DFT results

orthorhombic TaNb3As2N2 in Pmm2 by PET-OMat-S (machine-learned potential) (remark: without LO-TO splitting) -> maximum zone-center phonon frequency (no LO-TO splitting) 511 cm-1